First-principles data

Crystal & Symmetry & Functional & Result \\
\hline
cubic K$_{2}$LiAlCl$_{6}$ & Fm$\bar{3}$m, no. 225 & r2SCAN+rVV10 & energy of formation -2.11 eV per atom \\
monoclinic Cu$_3$KTe$_2$ & C2/m & hybrid DFT (HSE06) & calculated least direct gap 1.17 eV \\
hexagonal Li$_2$S$_2$ & P6$_3$/mmc & hybrid DFT (HSE06) & calculated band gap 2.08 eV \\
orthorhombic CdGe$_4$Rb$_2$ & Imm2 & hybrid DFT (HSE06) & calculated least direct gap 1.91 eV \\